First-principles data

FCC Cu grain boundary (Σ9, asymmetric tilt, axis [1-10], planes (552)/(-1-12)) by RPBE (remark: not checked against measurements; may depend on the cell's size) → work of separation, W_sep 1.92 J/m2
bcc W Σ19[1-10](116) STGB by RPBE (remark: not checked against measurements) → work of separation, W_sep 4.85 J/m2